With r2SCAN+rVV10, we obtain for Mg4ZnTe5 in R3m a theoretical band gap E_g of 2.10 eV.